Calculated properties

crystal, space group, system, theory, remark, result
B on the Si site at the (114)[1-10] symmetric tilt grain boundary in C11b WSi2, -, areal solute density 1/0.82 nm⁻², r²SCAN, not checked against measurements, "change in ideal work of separation per segregant atom, Rice-Wang thermodynamic model, segregant remaining at its as-fractured site (negative if embrittling) 0.43 eV; Δ(2γ_int), solute left at its as-cleaved site 0.08 J m-2; ΔE_seg,surf vs substitutional site in bulk WSi2, as-cleaved solute position, negative if bound -0.82 eV"
reaction FeCl(CO)2⁺(g) → Fe(CO)2⁺(g) + Cl(g), -, -, ωB97M-V//ωB97X-D3(BJ), not checked against measurements, E_diss at 0 K 2.86 eV
an isolated pair of neutral O and Ba atoms, -, "lowest electronic state found, spin-unrestricted", scalar-relativistic r2SCAN, -, number of excess majority-spin electrons at a distance of 1.3 Å 0.00; number of excess majority-spin electrons at a distance of 1.4 Å 0.00; number of excess majority-spin electrons at a distance of 1.5 Å 0.00; number of excess majority-spin electrons at a distance of 1.6 Å 0.00
gas-phase dissociation TaF4(OSiMe3)⁻ → TaF3(OSiMe3)⁻ + F, -, -, ωB97M-V//ωB97X-D3(BJ), not checked against measurements, E_diss at 0 K 5.27 eV
non-polar Pbcn phase of HfO2 with 6.25% of the cations replaced by Ce, -, "film constrained in plane to the (111) net of the polar phase, biaxially strained by +2%, own lowest-energy orientation, alloy modeled by one Hf30Ce2O64 SQS", r2SCAN+rVV10, not checked against measurements, "smallest of the three pseudocubic lattice parameters 5.032 Å; intermediate edge length of the pseudocubic cell 5.212 Å; max(a_pc, b_pc, c_pc) 5.530 Å"
monoclinic BaCuN, #15, "structure optimized with r2SCAN, axes chosen so that a > c > b", LAK, "its Fermi surface is small, so slight doping could change this greatly; it has a gap, or nearly one, in some functional, so may be no metal", "ρλ product (constant mean free path, from the direction-averaged conductivity) 1930 ×10⁻¹⁶ Ω m²"
dipolar dissociation (DD) channel e⁻ + FeF2(CO)3 → F⁻ + [FeF(CO)3]⁺ + e⁻ (gas phase), -, -, r2SCAN-D4//ωB97X-D3(BJ), not checked against measurements, reaction threshold energy from thermochemistry at 0 K 8.31 eV
CH2C(O)CC(CH)O* → CH2C(O)CC(C)O* + H* on Mo(110), -, -, optB88-vdW//rev-vdW-DF2, the same calculation in rev-vdW-DF2 missed its lab check, energy barrier for the surface reaction from the adsorbed initial state 0.82 eV
non-crystalline In-Zn oxide of metal composition In:Zn = 1:5, -, "Zn atom (bonded to 4 O at 1.94 to 2.01 Å), quenched sample no. 1, free of defects", LAK on r2SCAN geometries, "such values missed their lab check; a learned potential made the glass; the sign means little, as η is near 1", ⁶⁷Zn quadrupolar coupling constant C_Q 16.1 MHz
RhCl(CO)2 on NH-precovered Rh(111) (4.0 NH/nm²), -, simulation cell of 1.01 nm² in the surface plane, rev-vdW-DF2, -, "nearest-neighbor distance from adsorbate Rh to surface Rh 2.55 Å; shortest interfacial C–Rh bond, adsorbate C to surface Rh 1.95 Å; shortest interfacial Cl–Rh bond, adsorbate Cl to surface Rh 2.48 Å; longest Rh-C bond length in the adsorbate 2.00 Å; longest C-O bond length in the adsorbate 1.19 Å; Rh–Cl bond length in the adsorbate 2.44 Å"
non-crystalline In-Zn oxide of metal composition In:Zn = 1:1, -, "In atom (bonded to 6 O at 2.12 to 2.37 Å), quenched sample no. 2, free of defects", LAK on r2SCAN geometries, "such values missed their lab check, which had only other elements; a learned potential made the glass", ¹¹⁵In NMR quadrupolar coupling parameter C_Q -157 MHz
amorphous In-Ga-Zn oxide (In:Ga:Zn = 4:2:3), -, "O atom (bonded to 2 In and 2 Zn at 1.94 to 2.23 Å), defect-free, quenched sample 5", LAK on r2SCAN geometries, such values missed their lab check; a learned potential made the glass, ¹⁷O quadrupolar coupling constant C_Q -1.48 MHz
"free-standing Hf0.5Zr0.5O2 slab (parent phase: polar orthorhombic Pca21, orientation: (001), cation layers: 6)", -, "1 H2O adsorbed per side and 1 H⁺ moved to the negative side from the positive side for every 26 Å², alternately stacked Hf and Zr planes, polar direction parallel to c", LDA on r2SCAN+rVV10 geometries, not checked against measurements, "E_surf (mean of both faces, relative to the crystal and free H2O at 0 K) 0.63 J m-2; energy with respect to the bulk monoclinic (P21/c) phase and isolated H2O at 0 K 218.2 meV per cation; total energy of the corresponding bulk phase relative to the bulk m-phase (P21/c) 43.9 meV per cation"
aqueous-phase silicon–oxygen bond cleavage by HF in hydrogen silsesquioxane modeled as the SiH3–OSiH3 cluster, -, "3 additional explicit water molecules, 1 M etchant, associative mechanism", ωB97M-V/C-PCM//B3LYP-D4, this method missed its lab check, "ΔG(separated reactants → reactant complex) at 25 °C 33.4 kJ mol⁻¹; relative free energy ΔG of the adduct IM1 at 25 °C (separated reactants taken as zero) 62.7 kJ mol⁻¹; Gibbs energy ΔG of the 2nd intermediate (addition complex) relative to the infinitely separated reactants at 25 °C 23.2 kJ mol⁻¹; G_rel of the product complex (25 °C, reference: infinitely separated reactants) 20.2 kJ mol⁻¹"
gaseous ZrCl4(NMe3), -, name: tetrachloro(trimethylamine)zirconium, ωB97X-D3(BJ), -, zero-point vibrational energy (ZPVE) 3.535 eV
Mo substituting for Al at the Σ5 (310)[001] symmetric tilt grain boundary in CsCl-type RhAl, -, one solute atom per 0.84 nm², RPBE, not checked against measurements, "change in ideal work of separation per segregant atom, Rice-Wang thermodynamic model, segregant remaining at its as-fractured site (negative if embrittling) 0.60 eV"